Calculated properties

SevenNet-l3i5 (machine-learned potential) gives orthorhombic RbNa2AgS2 (Pnnm) (remark: doubtful: it relaxed to a cell whose proportions differ from the given one's by over 8%) an enthalpy of formation of -0.86 eV per atom.
r2SCAN predicts that monoclinic BiInO3 (Cm) has an enthalpy of formation of -1.52 eV per atom.
LDA predicts that InAl2NAs2 (I-4m2) (remark: doubtful: it includes the strain energy of another functional's geometry) has an enthalpy of formation of -0.44 eV per atom.
HSE06 gives hexagonal Rh3Sn (P63/mmc) (remark: doubtful: it includes the strain energy of another functional's geometry) an enthalpy of formation of -0.42 eV per atom.